r2SCAN meta-GGA predicts that a (100) slab of CoIr2Ni in I-4m2 (3.6 Å film) has a work function Φ of 5.11 eV.